Relaxed structures from a DFT study of one impact of a neutral 25 eV F atom on a free monolayer of h-BN; incident along the normal, on a line that passes 0.71 Å from B at the top and 0.73 Å from N at the top

They can include metastable forms, forms that only their symmetry keeps from distorting, and reference structures, such as a clean host or a free molecule. Many lattices were held, and may come from another functional. Learned potentials proposed many of the starting structures, and made any amorphous part.

A slab after an impact (75 B, 1 F and 75 N atoms, net moment 1 μB), relaxed in r2SCAN:
151
Lattice="18.7539 -10.8276 0 0 21.6552 0 0 0 14" pbc="T T F"
N 13.753 0.725 1.826
N 16.255 0.724 1.85
B 12.502 1.447 1.835
B 15.004 1.446 1.833
N 12.503 2.891 1.826
N 15.004 2.891 1.84
B 13.754 3.613 1.837
N 11.251 5.055 1.848
N 10.003 7.221 1.849
N 8.753 9.387 1.827
B 7.503 10.109 1.837
B 10.004 10.109 1.838
N 7.503 11.553 1.827
N 10.005 11.553 1.839
B 8.753 12.276 1.834
N 10.004 -5.771 1.908
B 8.754 -5.049 1.931
B 11.254 -5.049 1.926
N 11.253 -3.605 1.917
N 13.755 -3.605 1.938
B 10.002 -2.882 1.936
B 12.504 -2.883 1.907
B 15.006 -2.885 1.93
N 10.002 -1.438 1.939
N 12.504 -1.439 1.872
N 15.005 -1.442 1.878
N 17.506 -1.44 1.921
B 11.252 -0.718 1.889
B 13.755 -0.719 1.855
B 16.255 -0.72 1.879
N 11.251 0.726 1.865
B 10 1.447 1.915
B 17.505 1.447 1.888
N 10 2.891 1.902
N 17.505 2.891 1.915
B 11.251 3.611 1.855
B 16.254 3.613 1.901
N 8.751 5.056 1.926
N 13.755 5.056 1.861
B 10 5.777 1.872
B 12.503 5.777 1.86
B 15.005 5.777 1.931
N 7.502 7.221 1.902
N 12.504 7.221 1.886
B 6.252 7.942 1.915
B 8.752 7.943 1.856
B 11.253 7.944 1.862
B 13.754 7.944 1.947
N 3.753 9.386 1.941
N 6.253 9.386 1.869
N 11.255 9.388 1.866
B 0.002 10.11 1.927
B 2.502 10.108 1.94
B 5.003 10.108 1.895
B 12.504 10.11 1.933
N 0.001 11.553 1.91
N 2.503 11.552 1.926
N 5.002 11.552 1.883
B 1.252 12.274 1.933
B 3.752 12.275 1.919
B 6.252 12.274 1.862
B 11.254 12.275 1.899
N 6.253 13.718 1.888
N 8.753 13.72 1.851
N 11.255 13.719 1.91
B 5.003 14.441 1.944
B 7.502 14.441 1.887
B 10.004 14.441 1.886
N 7.503 15.885 1.933
N 13.755 -7.937 2.017
B 12.505 -7.216 1.962
N 12.505 -5.771 1.958
N 15.005 -5.771 2.028
B 13.756 -5.049 1.975
B 16.257 -5.05 2.042
N 6.252 -3.605 2.029
N 8.752 -3.605 1.959
N 16.257 -3.606 1.981
B 7.501 -2.883 2.006
B 17.507 -2.884 1.972
N 7.501 -1.438 2.033
B 8.751 -0.716 1.984
N 8.751 0.727 1.983
N 7.499 2.892 2.037
B 8.748 3.612 1.954
N 6.251 5.056 2.034
N 16.254 5.056 1.958
B 5 5.776 2.048
B 7.5 5.776 1.953
B 17.504 5.778 2.025
N 0.002 7.222 2.019
N 2.503 7.221 2.029
N 5.003 7.221 1.979
N 15.004 7.221 1.981
B 1.252 7.942 2.002
B 3.753 7.942 1.982
N 1.252 9.386 1.958
N 13.754 9.388 1.981
N 12.504 11.554 1.957
B 13.755 12.274 2.021
N 1.252 13.718 1.965
N 3.752 13.719 1.953
B 0.001 14.44 1.968
B 2.502 14.441 1.986
N 0 15.883 2.024
N 2.502 15.884 2.042
N 5.002 15.884 1.997
B 6.252 16.607 1.988
B 16.255 -9.381 2.144
N 16.255 -7.936 2.147
B 15.006 -7.215 2.066
N 17.506 -5.77 2.117
B 5.002 -2.882 2.118
B 6.252 -0.716 2.121
N 6.254 0.727 2.144
B 7.499 1.448 2.054
B 6.244 3.611 2.105
N 3.754 5.058 2.135
B 0.004 5.778 2.1
B 2.504 5.778 2.114
N 17.504 7.22 2.083
B 16.254 7.942 2.056
N 16.255 9.387 2.099
B 15.004 10.109 2.055
N 15.004 11.553 2.079
B 1.251 16.605 2.078
B 3.752 16.607 2.063
N 3.752 18.048 2.147
N 17.504 -10.101 2.198
B 17.51 -7.215 2.186
N 5.004 -1.442 2.174
N 5.004 2.893 2.234
N 1.252 5.059 2.163
B 17.505 10.11 2.172
N 1.251 18.047 2.163
B 0 18.771 2.153
B 2.502 18.775 2.209
N 0 20.212 2.203
N 2.504 -1.443 2.3
B 1.25 -0.712 2.309
B 3.758 -0.709 2.302
B 0.008 1.443 2.301
B 4.996 1.441 2.268
N 0.001 2.895 2.283
B 1.262 3.613 2.288
B 3.744 3.612 2.263
N 1.239 0.718 2.413
N 3.77 0.718 2.413
N 2.505 2.912 2.403
B 2.506 1.453 2.878
F 2.493 1.461 4.312
